Computed values

- Ag7Zn2InSb2 (Cmmm): r2SCAN formation energy from the elements 0.05 eV per atom
- Li$_8$PuO$_6$ (R-3, no. 148): r2SCAN formation energy from the elements -2.29 eV per atom
- MnFe$_2$Pd$_6$ (C2/m, no. 12): r2SCAN formation energy from the elements -0.21 eV per atom
- HgCdS$_2$ (P2$_1$/m, no. 11): r2SCAN+rVV10 formation energy from the elements -0.41 eV per atom
- La$_2$Mg$_3$Ge$_6$ (Cmcm, no. 63): r2SCAN formation energy from the elements -0.56 eV per atom
- CoCr2Te4 (C2/m): r2SCAN formation energy from the elements -0.33 eV per atom
- BSeF (Pm): r2SCAN+rVV10 formation energy from the elements -1.42 eV per atom
- Rb$_2$CuPtO$_4$ (Amm2, no. 38): r2SCAN formation energy from the elements -1.04 eV per atom
- PtSnF$_6$ (C2/m, no. 12): r2SCAN+rVV10 formation energy from the elements -2.04 eV per atom
- SrAlOsO$_6$ (P312, no. 149): r2SCAN formation energy from the elements -2.20 eV per atom
- Y$_6$Sc$_2$Mg (P4$_2$/mnm, no. 136): r2SCAN formation energy from the elements 0.05 eV per atom
- RbLiSO$_3$·2H$_2$O (Cm, no. 8): r2SCAN formation energy from the elements -1.47 eV per atom
- Y$_8$GaTe$_4$Se$_3$ (R-3m, no. 166): r2SCAN+rVV10 formation energy from the elements -1.69 eV per atom
- LaI$_2$Cl (Cmcm, no. 63): r2SCAN+rVV10 formation energy from the elements -2.11 eV per atom
- Ba$_2$PdSn$_6$ (P-3m1, no. 164): r2SCAN formation energy from the elements -0.56 eV per atom
- C$_7$H$_8$BBrO$_3$ (P-1, no. 2): r2SCAN+rVV10 formation energy from the elements -0.46 eV per atom
- Ti$_8$Bi$_2$Te (C2/m, no. 12): r2SCAN formation energy from the elements -0.22 eV per atom
- Sc$_3$Pt$_4$Zn (P4/mmm, no. 123): r2SCAN formation energy from the elements -1.16 eV per atom
- Fe(CO$_3$)$_2$ (P-3, no. 147): r2SCAN+U+rVV10 formation energy from the elements -1.32 eV per atom
- Ba3Te2Br (C2/m): r2SCAN+rVV10 formation energy from the elements -2.05 eV per atom
- Pt$_7$BiSb$_2$ (I4/mmm, no. 139): r2SCAN formation energy from the elements -0.20 eV per atom
- Y$_2$MnNi$_4$Ge$_3$ (P-4m2, no. 115): r2SCAN formation energy from the elements -0.64 eV per atom
- Cs4NaCe3Te8 (R-3m): r2SCAN+rVV10 formation energy from the elements -1.45 eV per atom
- BaCaSn (P63mc): r2SCAN formation energy from the elements -0.73 eV per atom